cubic nickel (Fm-3m, #225), Cl_i migration, ferromagnetic state by r²SCAN on rescaled RPBE geometries (remark: not checked against measurements; this functional tends to overestimate metals' moments) → 3D migration energy barrier Em without zero-point correction 0.33 eV, 3D diffusion barrier with RPBE zero-point correction 0.32 eV
AuAl2 (Fm-3m), F migration by the interstitial mechanism by r²SCAN+rVV10 on rescaled r²SCAN geometries (remark: not checked against measurements; the barrier differs much at the rougher settings that chose the path; in at least one functional the barrier is too small to resolve) → 3D migration energy barrier Em without zero-point correction 0.15 eV, ZPE-corrected 3D migration barrier (ZPE from r2SCAN) 0.13 eV
cubic palladium (Fm-3m, #225), S_i migration by r²SCAN+rVV10 on rescaled r²SCAN geometries (remark: not checked against measurements; run without spin, though r2SCAN would give the crystal moments) → 3D migration energy barrier Em without zero-point correction 1.13 eV, ZPE-corrected 3D migration barrier (ZPE from r2SCAN) 1.11 eV
cubic metallic silver (Fm-3m, #225), O_i migration by RPBE on rescaled r²SCAN geometries (remark: the same calculation in r2SCAN missed its lab check on diffusivities) → 3D migration energy barrier Em without zero-point correction 0.41 eV, ZPE-corrected 3D migration barrier (ZPE from r2SCAN) 0.40 eV
Al3Sc (Pm-3m), Cl migration by the interstitial mechanism by r²SCAN (remark: not checked against measurements) → 3D migration energy barrier Em without zero-point correction 0.50 eV, zero-point-corrected energy barrier to three-dimensional migration 0.51 eV
cubic titanium(III) nitride (Fm-3m, #225), Ar_i migration, in its equilibrium configuration Ar kicks out a host N atom and occupies its site by r²SCAN (remark: not checked against measurements; the small cell strains the interstitial, raising its energy; the small cell strains the saddle, raising its energy) → 3D migration energy barrier Em without zero-point correction 1.55 eV, zero-point-corrected energy barrier to three-dimensional migration 1.55 eV
cubic nickel monoaluminide (Pm-3m, #221), Cl_i migration by PBEsol on rescaled r²SCAN geometries (remark: not checked against measurements; the small cell strains the interstitial, raising its energy; the small cell strains the saddle, raising its energy) → 3D migration energy barrier Em without zero-point correction 0.26 eV, ZPE-corrected 3D migration barrier (ZPE from r2SCAN) 0.25 eV
trigonal Ni2Al3 (P-3m1, #164), O_i migration by r²SCAN (remark: not checked against measurements; a lower path may have been missed; reaching this path from the most stable site may cost more) → 3D migration energy barrier Em without zero-point correction 3.35 eV, zero-point-corrected energy barrier to three-dimensional migration 3.36 eV
cubic trimolybdenum silicide (Pm-3n, #223), F_i migration by PBEsol on rescaled r²SCAN geometries (remark: not checked against measurements) → 3D migration energy barrier Em without zero-point correction 0.23 eV, ZPE-corrected 3D migration barrier (ZPE from r2SCAN) 0.22 eV
cubic trinickel silicide (Pm-3m, #221), C_i migration by RPBE on rescaled r²SCAN geometries (remark: not checked against measurements) → 3D migration energy barrier Em without zero-point correction 1.93 eV, ZPE-corrected 3D migration barrier (ZPE from r2SCAN) 1.87 eV
hexagonal Ti2AlC (P6_3/mmc, #194), B_i migration by PBEsol on rescaled r²SCAN geometries (remark: not checked against measurements) → 3D migration energy barrier Em without zero-point correction 2.80 eV, ZPE-corrected 3D migration barrier (ZPE from r2SCAN) 2.85 eV
cubic columbium (Im-3m, #229), O_i migration by PBEsol on rescaled r²SCAN geometries (remark: the same calculation in r2SCAN missed its lab check on diffusivities) → 3D migration energy barrier Em without zero-point correction 1.12 eV, ZPE-corrected 3D migration barrier (ZPE from r2SCAN) 1.10 eV